Simulation summary

Crystal; Symmetry; Theory; Elastic constant C44 [GPa]; Elastic constant C55 [GPa]; Elastic constant C66 [GPa]
Rb₂CuVS₄; Fddd; r²SCAN+rVV10; 5.8; 5.1; 21.1